LAK predicts that interstitial F in a stack of amorphous Al₂O₃ between W(110) electrodes with 6.2 more O per nm² (separation of 1.8 Å from the electrode's top atomic plane facing interface 1, areal concentration 8.8×10¹³ cm⁻²) (remark: one site in one model; unstable Bader basins) has a Bader electron transfer from the defect to the electrode of -0.62 and a Bader charge on F of -0.83 e.

ωB97M-V//ωB97X-D3(BJ) gives the dissociative attachment of a free electron to CH₂FI (gas phase, products CH₂I⁻ and F) (remark: not checked against measurements) a thermodynamic threshold (T = 0 K) of 3.51 eV.